r2SCAN+rVV10 run on Ba2SrCaSb2O (Immm, no. 71) finished: averaged Ba self-IFC = 59 N/m, averaged Sr self-IFC = 97 N/m, averaged Ca self-IFC = 70 N/m, averaged Sb self-IFC = 71 N/m, averaged O self-IFC = 70 N/m
HSE06+SOC run on MoO3 (R3c), holes finished: Seebeck coefficient at 900 K and a carrier concentration of 1e+18 cm⁻³ = 881 μV K⁻¹, Seebeck coefficient at 900 K and a carrier concentration of 1e+19 cm⁻³ = 683 μV K⁻¹, Seebeck coefficient at 900 K and a carrier concentration of 1e+20 cm⁻³ = 485 μV K⁻¹, Seebeck coefficient at 900 K and a carrier concentration of 1e+21 cm⁻³ = 286 μV K⁻¹